DFT results

Crystal & Symmetry & Method & Formation energy [eV per atom] \\
\hline
Mn$_{3}$W$_{2}$MoNb$_{3}$Ta$_{3}$ & Imm2 & MACE-MPA-0 (machine-learned potential) & -0.1 \\